First-principles data

With r²SCAN, we obtain for diffusion of interstitial tin in fluorite calcium fluoride (path: the lowest for long-range travel, charge 0) (remark: depends on the cell's size; a rival form or path lies close; not checked against measurements) a migration barrier at a hydrostatic volume change of -1.5% of 1.195 eV, a migration barrier at -2% biaxial strain in the (001) plane in the most favourable orientation of 1.048 eV, a migration barrier at -1% strain under uniaxial stress along [110] in the most favourable orientation of 1.075 eV and a migration barrier at +1% strain under uniaxial stress along [110] in the most favourable orientation of 1.011 eV. With PBEsol, we obtain for carbon-vacancy-assisted migration of carbon-site boron in rock-salt tantalum carbide in #225 (path: the lowest for long-range travel) (remark: a rival form or path lies close; not checked against measurements) a migration barrier at a hydrostatic volume change of -1.5% of 4.216 eV, a migration barrier at a hydrostatic volume change of +1.5% of 3.969 eV, a migration barrier at -2% biaxial strain in the (001) plane in the most favourable orientation of 4.076 eV, a migration barrier at +2% biaxial strain in the (001) plane in the most favourable orientation of 3.607 eV, a migration barrier at -1% strain under uniaxial stress along [100] in the most favourable orientation of 4.069 eV and a migration barrier at +1% strain under uniaxial stress along [100] in the most favourable orientation of 3.949 eV. With r²SCAN, we obtain for magnesium-vacancy-assisted migration of magnesium-site cadmium in magnesium oxide (path: the lowest for long-range travel, charge -2) (remark: not checked against measurements) a migration barrier at a hydrostatic volume change of -1.5% of 2.174 eV, a migration barrier at a hydrostatic volume change of +1.5% of 2.006 eV, a migration barrier at -2% biaxial strain in the (001) plane in the most favourable orientation of 2.180 eV, a migration barrier at +2% biaxial strain in the (001) plane in the most favourable orientation of 1.853 eV, a migration barrier at -1% strain under uniaxial stress along [110] in the most favourable orientation of 2.080 eV and a migration barrier at +1% strain under uniaxial stress along [110] in the most favourable orientation of 1.959 eV.